Within r2SCAN+rVV10, C11H24BrNO2 in P-1, no. 2 is found to have an elastic constant (C24) of 0.1 GPa, an elastic constant (C25) of -1.1 GPa, an elastic constant (C26) of 1.9 GPa, an elastic constant (C34) of 1.5 GPa, an elastic constant (C35) of 3.4 GPa and an elastic constant (C36) of 0.9 GPa.